compound  symmetry  system  functional  result
Re3S4Cl  #2  +3% biaxial strain in the (001) plane  PBE+D3(BJ)  longest distance from Re to its first shell of neighbours 2.642 Å; strain normal to the (001) plane -2.552 %
lanthanum rhenium oxide (La3ReO8)  #63  -  DFT (PBEsol)  longest distance from Re to its first shell of neighbours 1.952 Å
SnReSe4  P2/m  at 0.5 GPa  rev-vdW-DF2  longest distance from Re to its first shell of neighbours 2.544 Å; change in volume -2.361 %
Re3B  Cmcm  at 5 GPa  DFT (r2SCAN)  longest distance from Re to its first shell of neighbours 2.235 Å; change in volume -1.219 %
W2Re2S4TeSe3  #6  at 2 GPa  PBE+D3(BJ)  longest distance from Re to its first shell of neighbours 2.946 Å; change in volume -3.393 %
MoReSe4  Cm  -1.2% uniaxial strain along [100]  rev-vdW-DF2  longest distance from Re to its first shell of neighbours 2.546 Å; mean transverse strain 0.172 %
tungsten rhenium boride (WRe3B8)  #44  +2.4% biaxial strain in the (001) plane  DFT (PBEsol)  longest distance from Re to its first shell of neighbours 2.311 Å; strain normal to the (001) plane -1.159 %
MoReS2Te2  #44  -1% biaxial strain in the (010) plane  DFT (r2SCAN)  longest distance from Re to its first shell of neighbours 2.353 Å; strain normal to the (010) plane 0.876 %
W3Re intermetallic  #71  -  DFT (PBEsol)  longest distance from Re to its first shell of neighbours 2.736 Å